DFT results

Formula  Case  Functional  Remark  Adsorption energy E_ads of the reactant (negative = exothermic) [eV]  Overall reaction energy at the most favourable site found (isolated reactants → isolated products) [eV]
α-cristobalite SiO2(101) with 4.9 single silanols per nm²  reaction O-Si(NCO)3* + NH3 → O-Si(NCO)2(NH2)* + HNCO (co-reactant's ligand exchange; following O-H* + Si(NCO)4 → O-Si(NCO)3* + HNCO; the grafted Si is bonded to one O of the surface), 1.63 nm² cell  HSE06-D3(BJ)//r2SCAN+rVV10  not checked against measurements; the reference surface relaxed to a lower form  -0.72  0.12